crystal, symmetry, functional, remark, mean electron mass [m_e]
GaSc5N6, Cm, DFT (PBEsol), doubtful, 0.90
IrCo3Sb4TeSe3, R3, DFT (r2SCAN), doubtful, 0.53
ThZnBr6, C2/m, rVV10, -, 0.49
CaMg2Te3, Immm, DFT (r2SCAN), -, 0.37
ZnCsSbBr4Cl2, C2, r²SCAN+D3(BJ), doubtful, 1.26
ordered KNa0.5Li0.5ZnS2, C222, TASK, -, 0.38
Sr2Al2O5, C2/m, DFT (PBEsol), -, 0.37
KTaF6, Fm-3m, DFT-LDA, doubtful, 6.29
CuKF2, I-42d, DFT (r2SCAN), -, 0.59
SnCa3Te4, Pm-3m, DFT (PBEsol), -, 0.09
B5P3AsSb, R3m, r²SCAN+rVV10, -, 0.32
Pt2HfS2Se4, C2/m, r²SCAN+D3(BJ), doubtful, 0.74
MgGeN2, I-42d, SG4, -, 0.23
Li4Sr3SnGeN6, Cm, DFT (PBEsol), -, 0.27
ordered CsRb0.5K0.5ClF, P2/m, optPBE-vdW, -, 0.46
In2ScNaCl6, R3, optB88-vdW, doubtful, 2.94
AuSbS2, Pm, PBEsol+D3, -, 0.33
ThCs2I4Br2, C2/m, DFT (PBEsol), doubtful, 1.37
TaBiSnBaO6, Cm, DFT (r2SCAN), -, 0.69
Ga4InAlP4Sb2, P1, SOGGA, -, 0.22
MgSr5N2Sb2, I4/mmm, DFT (r2SCAN), -, 0.13
ordered MgS0.25Se0.5Te0.25, R3m, TASK, -, 0.28
NbGaO4, F-43m, WC, -, 3.32
PtZr2HfS8, C2/m, DFT (r2SCAN), doubtful, 0.44
ordered Mg0.2Cd0.8Se0.2Te0.8, Imm2, mBJ, -, 0.17
Pb2MgSSe2, P-3m1, MS1, -, 0.27
Zn6MgO7, Imm2, DFT (PBEsol), -, 0.17
ZnAsI, Cmcm, HSE06+D3(BJ), -, 0.21
In2GeF4, I4/mmm, rVV10, -, 0.31
AgYTe2, P-3m1, r²SCAN+D3(BJ)-ATM, -, 0.50
AlTlMgSeTe3, P1, TM, -, 0.33
ordered Pb2GeSe0.5Te2.5, P3m1, TASK, -, 0.51